Task: estimate the SevenNet-l3i5 (machine-learned potential) result for a free-standing 2D crystal of LiPO$_{2}$H$_{2}$ in C2/m (1 layer) (remark: doubtful: it includes the strain energy of another functional's geometry).
Answer: energy of formation -1.4 eV/atom

Task: estimate the WC result for the (110) surface of YVO4 in I41/amd (10.1 Å film).
Answer: electron affinity 4.6 eV